Crystal  System  Theory  Remark  Mean charge of a molecule's largest adsorbed fragment from Bader analysis [e]  Difference in cell dipole moment, inhibited minus uninhibited surface (positive if its positive end points outward) [e Å]
amorphous SiO2 with 4.1 OH per nm²  inhibitor layer of imidazole (bound by imidazole → imidazole*), 1.45 nm² cell, 0.7 molecules per nm²  r2SCAN+rVV10  one patch of a glass that a learned potential made; the slab has a lower form; this layer may not form  0.09  -0.08